Simulation summary

We ran HSE06 on a Ga-on-In substitution complexed with a Mg-on-In substitution in bixbyite In2O3 (space group Ia-3, cubic) (charge 0, spin 1/2, on the In site with 6 O at a mean 2.18 Å and the In site with 6 O at a mean 2.19 Å, about C1 symmetry, nucleus: In with 6 O at 2.11 to 2.33 Å, 2.33 Å from the atom with the most spin) (remark: a lower, rearranged state exists; the isotropic part lacks core polarization) and found that its ¹¹⁵In isotropic hyperfine constant is -52.0 MHz and its ¹¹⁵In anisotropic HF coupling A_aniso (A∥ = A_iso + 2A_aniso) is -2.50 MHz.
When a N-on-P substitution complexed with antisite P on the In sublattice in zinc-blende InP (space group F-43m, cubic) (charge +1, spin 1/2, about C3v symmetry, nucleus: In with 1 N at 2.21 Å and 3 P at 2.56 to 2.58 Å, 2.21 Å from the atom with the most spin, mean of 3 alike) is calculated with HSE06 (remark: this charge is never the stable one; the isotropic part lacks core polarization), the ¹¹⁵In isotropic hyperfine constant is -165 MHz and the ¹¹⁵In anisotropic HF coupling A_aniso (A∥ = A_iso + 2A_aniso) is -4.22 MHz.